compound; space group; theory; remark; result
La3Al4GaSnO14; C2; HSE; -; "average distance d_avg from Ga to the 4 nearest atoms 1.854 Å; average distance d_avg from Al to the 4 nearest atoms 1.765 Å"
Al5Ga3As6Sb2; Cm; HSE; -; "average distance d_avg from Ga to the 4 nearest atoms 2.505 Å; average distance d_avg from Al to the 4 nearest atoms 2.517 Å"
MgGa2Se2Te2; C2; HSE; -; average distance d_avg from Ga to the 4 nearest atoms 2.528 Å
In2AlGaS4; C2; GGA-PBEsol; doubtful; average distance d_avg from Ga to the 4 nearest atoms 2.313 Å
InGa3S4; Cm; r²SCAN+D3(BJ); -; "average distance d_avg from Ga to the 4 nearest atoms 2.383 Å; average distance d_avg from In to the 4 nearest atoms 2.513 Å"
In2Al5GaP6Sb2; Cm; r²SCAN; -; "average distance d_avg from Ga to the 4 nearest atoms 2.503 Å; average distance d_avg from Al to the 4 nearest atoms 2.480 Å"
InGa5PAs5; Cm; r²SCAN; -; average distance d_avg from Ga to the 4 nearest atoms 2.453 Å
InGa3Te2S2; Pm; r²SCAN+D3(BJ); -; "average distance d_avg from Ga to the 4 nearest atoms 2.496 Å; average distance d_avg from In to the 4 nearest atoms 2.706 Å"
GaAl2P3; Cc; HSE; -; average distance d_avg from Ga to the 4 nearest atoms 2.369 Å
Ca4Ir2Rh2AlGa; C2; r²SCAN; -; "average distance d_avg from Ga to the 4 nearest atoms 2.519 Å; average distance d_avg from Al to the 4 nearest atoms 2.495 Å"
InGa5Se5S; Cm; r²SCAN+D3(BJ); -; average distance d_avg from Ga to the 4 nearest atoms 2.456 Å
Sr3Ga2As4; C2/m; r²SCAN; -; average distance d_avg from Ga to the 4 nearest atoms 2.551 Å